Calculated properties

Hg3GeS2F6 (space group P-3m1); DFT-HSE06; computed E_g 4.25 eV
Th3IrZn3Ga2 (space group P-62m); DFT-r2SCAN; computed E_g 0.00 eV
calcite-type aluminum orthoborate (space group R-3c); DFT-HSE06; computed E_g 7.94 eV
K2ZrTeO6 (space group Fm-3m); G0W0 with spin-orbit coupling; computed E_g 4.87 eV
α-PbO2-type germanium dioxide (space group Pbcn); DFT-HSE06; computed E_g 3.98 eV [expt.: GeO2 (rutile, P42/mnm): band gap = 4.68 eV]
K2LuScS4 (space group P-3m1); DFT-HSE06; computed E_g 3.04 eV
SrNiSi (space group Pnma); r2SCAN+rVV10; computed E_g 0.00 eV
LiWO2N (space group Cc); DFT-HSE06; computed E_g 2.84 eV